[TASK] NaTlS2 (space group R3m): calculated bandgap = 1.52 eV
[DFT-HSE06] C2 Nb2 W1 (space group R3m): ΔH_f = -0.48 eV per atom